Simulation summary

Task: estimate the r²SCAN+rVV10 result for monoclinic (P21/c) ZrO2 with Ho on 6.25% of the cation sites and compensating vacancies on 1.56% of the O sites (stress-free, one quasi-random Zr30Ho2O63 cell) (remark: not checked against measurements).
Answer: mean optical permittivity 4.79

Task: estimate the r²SCAN-D4/SMD//B3LYP-D4 result for the aqueous cleavage of the Si-H bond of SiF3-H by water (helped by NH3) (3 further explicit waters, etchant at 1 mol/L, associative path) (remark: this method missed its lab check).
Answer: Gibbs energy barrier at 25 °C (largest rise from the reactants or any minimum reached first) 70.5 kJ/mol and log10 of the Eyring rate per bond in s⁻¹ (25 °C, 1 mol/L of etchant) 0.4

Task: estimate the optB88-vdW on rev-vdW-DF2 geometries result for an ordered monolayer of the carboxylic acid C13H10O2 (R-COOH → RCOO* + H*, R = biphenyl-4-yl, H* on a surface anion) on bare wurtzite ZnO(10-10) (remark: not checked against measurements; a small difference, which magnifies errors).
Answer: reaction energy per added molecule (on going from 2.39 to 2.98 per nm², negative if favourable) -3.7 eV and reaction energy per added molecule (on going from 2.98 to 3.98 per nm², negative if favourable) -2.3 eV

Task: estimate the r²SCAN on HSE06 geometries result for Cr replacing Hf (Cr_Hf) in ordered Hf0.5Zr0.5O2 (#7) (polar orthorhombic phase, Hf and Zr in alternate (001) planes, charge -1, spin 3/2, about C1 symmetry, nucleus: O with 1 Cr at 2.05 Å, 1 Zr at 2.12 Å and 1 Hf at 2.13 Å, 2.05 Å from the atom with the most spin) (remark: the sign means little, as η is near 1).
Answer: quadrupole coupling eQVzz/h of ¹⁷O -2.37 MHz

Q: What does LDA on r²SCAN+rVV10 geometries give for a wurtzite-phase Al0.67Sc0.33N (0001) layer between two grounded Ti-terminated TiN (111) contacts (d = 8 cation planes, chain-ordered alloy, rock-salt TiN strained to the film, ideal abrupt interfaces, one domain, Ta for the metal of the first electrode plane at the top interface, polarized away from the top interface) (remark: not checked against measurements; the electrode is strained by up to 5.6%; an electrode reconstructed)?
A: The shift of the top interface's electron barrier from the unmodified interface's is -0.05 eV.

Q: What does DD-r²SCAN give for the Te-Zn pair (Te_Sb–Zn_Ga) in zincblende GaSb (#216) (most stable geometry for each charge state) (remark: not checked against measurements)?
A: The lowest principal value of the elastic dipole (positive if it expands the crystal) (charge 0) is 0.3 eV, the middle principal value of the elastic dipole (positive if it expands the crystal) (charge 0) is 0.6 eV and the highest principal value of the elastic dipole (positive if it expands the crystal) (charge 0) is 0.6 eV.

Task: estimate the DFT (r2SCAN) result for Au replacing Ga (Au_Ga) in CuAu-I ordered In0.5Ga0.5As (net spin moment: 0 μB for charge 0, 1 μB for charge -1) (remark: the spin is unsure; this method missed its lab check).
Answer: transition level above valence band (0/-1) 0.22 eV and transition level below conduction band (0/-1) 0.08 eV

Q: What does DFT (r2SCAN) give for S on Si's site next to Te on Si's site in diamond cubic Si (Fd-3m) (charge +1, nearly C3v symmetry, atom: the defect's S, with 3 Si as neighbours) (remark: a nearby empty level may soften the modes too much)?
A: The on-site force constant (stiffest axis, with all other atoms held) is 10.1 eV/Å², the on-site force constant (middle axis, with all other atoms held) is 7.71 eV/Å² and the on-site force constant (softest axis, with all other atoms held) is 3.55 eV/Å².